ωB97M-V/C-PCM//B3LYP-D4 gives the aqueous cleavage of the Si-Cl bond of Si(SiH3)3-Cl (a cluster model of silicon after a halogen's etch) by F⁻ (2 further explicit waters, etchant at 1 mol/L, associative path) (remark: this method missed its lab check; no saddle was found, so a constrained structure stands in for it) a free energy of the second transition state (Si–Cl bond breaking) relative to the isolated reactants at 25 °C of -49.8 kJ mol⁻¹.
LC-ωPBE-D3(BJ)/SMD//B3LYP-D4 predicts that aqueous Si-N scission with F⁻ as the etching species (SiF₃-NHCH₃ cluster for SiCN) (microsolvated by 3 extra waters, 1 mol/L etchant, associative route) (remark: this method missed its lab check; in ωB97M-V/SMD it lies below a neighboring minimum, so is no barrier from that side) has a free energy of the second transition state (formation of the Si–O bond) relative to the isolated reactants at 25 °C of 21.0 kJ mol⁻¹ and a G_rel of the 3rd TS (3 H transfers, T = 25 °C, separated reactants as reference) of 13.3 kJ mol⁻¹.